Computed values

formula & space group & method & average linear thermal expansion coefficient at 300 K from r2SCAN+U in the full quasi-harmonic approximation [ppm/K] & fraction of the positive contribution to thermal expansion canceled by modes with negative Grüneisen parameters at 300 K (r2SCAN+U) [%] & mismatch between 17 × 10⁻⁶/K and the mean linear thermal expansion at 300 K by r2SCAN+U [10⁻⁶/K] \\
\hline
Li2 O3 V1 & C2/m & r²SCAN+U & 19.8 & 0.00 & 1.0 \\